Within PET-OMat-S+D3(BJ) (machine-learned potential), Cu₂La₂SrBaS₆ (No. 38) is found to have a V/N of 23.5 Å³ per atom. A neutral Ge-on-Si antisite (site 5 of 10) in SnGeSi10 (P3m1) (48-atom cell, from the pure elements) was studied in DFT (r2SCAN), where its formation energy equals 0.00 eV. An Ag_Sr center in Al₃Sr₃Ge₂SbO₁₄ (No. 150) (1 of 6 replaced) was studied in PET-OMat-S (machine-learned potential), where its substitutional energy equals 7.36 eV. Within SOGGA11, a Hf_Ta center in bcc Ta (1 of 32 replaced) (remark: doubtful: it includes the strain energy of another functional's geometry) is found to have a substitutional energy of 0.43 eV.